| Compound | Space group | Case | Theory | Remark | Result |
|---|---|---|---|---|---|
| TlDy6S4 | C2/m | - | DFT-r2SCAN | - | volume per atom 23.9 Å3/atom |
| Ho2ZnS4 | Pnma | Ca-on-Ho substitution | the study of a defect in DD-RSH-CAM (with r²SCAN's lattice and size correction) | 4f levels left out | donor ionisation energy EC − ED calculated with DD-RSH-CAM 2.93 eV; DD-RSH-CAM acceptor ionisation energy of the defect, measured from the valence band edge 0.96 eV; depth of the deepest CTL from the closest band edge (DD-RSH-CAM functional) 0.96 eV |
| Li2GeTe3 | C2/m | - | r²SCAN+rVV10 | - | theoretical band gap Eg 0.00 eV |
| LaBi3Te6 | R3m | (10-17) facet | r²SCAN+rVV10 | may be polar | surface energy γ 0.53 J m-2 |
| zincblende BeS | F-43m | - | DFT-r2SCAN | - | fully quasi-harmonic mean linear thermal expansivity at room temperature computed with r2SCAN 6.8 10⁻⁶/K; r²SCAN fraction of the positive part of CTE(300 K) compensated by modes with γi < 0 0.00 % |
| Ca2GaSnN | P21/m | (011) surface | DFT-r2SCAN | - | surface energy γ 0.63 J m-2 |
| Sr4SnN4 | P-1 | (110) facet | DFT-r2SCAN | perhaps lowered by a distortion | surface energy γ 0.82 J m-2 |
| NaCaSiO3(OH) | P21 | - | DFT-HSE06 | - | theoretical band gap Eg 6.29 eV |
| Ca7Cd(O2)8 | P1 | - | r²SCAN0 | - | theoretical smallest direct gap 6.08 eV; ρ 3.67 g/cm^3; E_hull (compound itself excluded from the hull) 63 meV/atom |
| Sm3Au3Sb4 | I-43d | (411) surface | r²SCAN+rVV10 | may be polar | surface energy γ 1.21 J m-2 |
| Ti7NbS24 | Cm | - | r²SCAN+rVV10 | - | volume per atom 18.6 Å3/atom |
| Mg4HgS5 | R3m | (11-20) surface | r²SCAN+rVV10 | - | surface energy γ 0.67 J m-2 |
| Cu5Al3 | Cmmm | - | DFT-r2SCAN | - | ΔEf -0.22 eV per atom |
| ordered GaAl2O5 | Pnnm | - | DFT-HSE06 | - | theoretical smallest direct gap 5.70 eV |
| In6WO12 | R-3 | - | the study of doping limits (r²SCAN, against HSE06's band edges) | - | n-type pinning energy below the CBM 0.02 eV; p-type Fermi-level pinning energy above the valence-band maximum 2.08 eV; lower of the n-type and p-type doping limits 0.02 eV |
| TiSn3O8 | Immm | - | derived from HSE06, and from the study of doping limits (r²SCAN, against HSE06's band edges) | - | separation of the n-type and p-type Fermi-level pinning energies 3.63 eV |
| Lu2MgSe4 | Fd-3m | (100) facet | r²SCAN+rVV10 | - | ionisation energy 5.81 eV |
| Co7IrPd24 | Pm-3m | - | DFT-r2SCAN | - | ΔEf 0.01 eV per atom |
| Mg16Sn16(CN2)N30 | P1 | spin polarisation off | DFT-r2SCAN | - | ρ 5.00 g/cm^3; E_coh 4.11 eV per atom; total DOS at the Fermi energy 0.029 per eV per atom |
| Na2Y2B2TeO10 | P21/c | - | G₀W₀@r²SCAN (with r²SCAN's spin-orbit coupling added) | - | smallest direct bandgap in single-shot GW (G₀W₀) with spin–orbit effects 6.25 eV; theoretical Eg,dir − Eg (G0W0+SOC) 0.05 eV |
| hexagonal Rb3Bi | P63/mmc | (20-21) facet | r²SCAN+rVV10 | may be polar | surface energy γ 0.28 J m-2 |
| N4S4O2 | P21/c | - | r²SCAN+rVV10 | - | ΔEf 0.08 eV per atom |
| Hg3Te2S | Cc | - | r²SCAN+rVV10 | - | compression modulus 48 GPa |
| BiNbO4 | Pnna | neutral vacancy on the O sublattice | DFT-r2SCAN | - | M_tot(with vacancy) − M_tot(pristine) 0.00 μ_B |